Ba3Pd (Imm2) | r2SCAN+rVV10 | palladium electric field gradient (V$_{zz}$): 7.37 ×10²¹ V/m² | Pd-site field-gradient asymmetry parameter: 0.19 | Pd NQCC (absolute value): 118 MHz | highest NQR transition frequency for Pd: 35.1 MHz
Ba$_{3}$Y$_{2}$Cu$_{2}$PtO$_{10}$ (C2/m, no. 12) | r²SCAN | yttrium electric field gradient (V$_{zz}$): -5.60 ×10²¹ V/m² | Y-site field-gradient asymmetry parameter: 0.97 | copper electric field gradient (V$_{zz}$): -6.38 ×10²¹ V/m² | Cu-site field-gradient asymmetry parameter: 0.19 | Cu NQCC (absolute value): 33.9 MHz | highest NQR transition frequency for Cu: 17.1 MHz
K$_{2}$InSi$_{4}$O$_{10}$(OH) (P2$_{1}$/m, no. 11) | r²SCAN | indium electric field gradient (V$_{zz}$): -2.39 ×10²¹ V/m² | In-site field-gradient asymmetry parameter: 0.71 | In NQCC (absolute value): 44.7 MHz | highest NQR transition frequency for In: 7.13 MHz
Al$_{6}$Am$_{4}$PoO$_{12}$ (I$\bar{4}$3m, no. 217) | r²SCAN | aluminum electric field gradient (V$_{zz}$): 1.00 ×10²¹ V/m² | Al-site field-gradient asymmetry parameter: 0.00 | Al NQCC (absolute value): 3.54 MHz | highest NQR transition frequency for Al: 1.06 MHz | polonium electric field gradient (V$_{zz}$): 0.00 ×10²¹ V/m² | oxygen electric field gradient (V$_{zz}$): 2.37 ×10²¹ V/m²